DFT results

CaYCo2Ge2 (space group #164) by PBEsol -> C33 76.78 GPa, C44 45.97 GPa, ν (Hill average) 0.324, polycrystalline longitudinal sound velocity 4.684 km/s, transverse wave speed cT in a polycrystalline solid 2.389 km/s, Debye characteristic temperature from elastic data 303.2 K
IrGa2 (space group P-62m) by PBEsol -> E_form -0.38 eV atom⁻¹
Zn4SeTe3 (space group #65) by PBEsol -> B0 68 GPa
In2Al2P3As (space group P-4m2) by PBEsol+D3(BJ) -> cell volume per atom 22.8 Å³ per atom
Li2CdTi6C3 (space group #8) by HSE06 -> calculated energy gap 0.00 eV
Ga4N3As (space group #156), +3% uniaxial strain along [1-100] by GFN1-xTB (tight binding) -> cell volume per atom 15.9 Å³ per atom
TaNbCSn (space group P-3m1) by PBEsol (remark: without LO-TO splitting) -> highest Γ-point phonon frequency 670 1/cm
Li2InGaTe4 (space group #121) by r2SCANh -> cell volume per atom 31.1 Å³ per atom
Sc2Pt2BiSb (space group #115) by HSE06 (remark: doubtful: it includes the strain energy of another functional's geometry) -> energy of mixing ΔE_mix (reference states: ScPtSb and ScPtBi, both in space group F-43m) 2.381 meV atom⁻¹
Pb2SrS3 (space group P-3m1) by MACE-MPA-0 (machine-learned potential) -> cell volume per atom 27.5 Å³ per atom
Co3CuAl2 (space group P4mm), +3% biaxial strain in the (001) plane by PBEsol -> frequency of the lowest Γ-point optical mode (negative values denote imaginary frequencies) 140.3 1/cm
Al4PAs3 (space group #6) by PET-OMAD-S (machine-learned potential) -> cell volume per atom 22.3 Å³ per atom